[r²SCAN] Sc2Mn3Ni (C2/m): maximum spin moment within an atomic sphere = 3.35 μ_B
[r2SCAN+rVV10] ReC2O2I2 (R-3): maximum spin moment within an atomic sphere = 1.97 μ_B
[r²SCAN] Ba2CuGe2O7 (P-42_1m): maximum spin moment within an atomic sphere = 0.68 μ_B, splitting between spin-up and spin-down bands averaged over the top 1 eV of filled states = 0.005 eV, avg. spin splitting (CBM to CBM + 1 eV) = 0.00 eV, energy of the lowest competing magnetic order relative to the lowest altermagnetic order = 0.0 meV per magnetic atom
[r2SCAN+U+rVV10] Cs2CuHgBr6 (I4/mmm): maximum spin moment within an atomic sphere = 0.42 μ_B
[r²SCAN] PdPtF5 (C2/c): maximum spin moment within an atomic sphere = 1.01 μ_B, energy of the lowest competing magnetic order relative to the lowest altermagnetic order = -89 meV per magnetic atom
[r2SCAN+rVV10] Cs2TcBr6 (Fm-3m): maximum spin moment within an atomic sphere = 2.21 μ_B
[r2SCAN+rVV10] Tl5CmS4 (C2/m): maximum spin moment within an atomic sphere = 6.68 μ_B
[r2SCAN+U] Sr2YCu3O6 (P4/mmm): maximum spin moment within an atomic sphere = 0.59 μ_B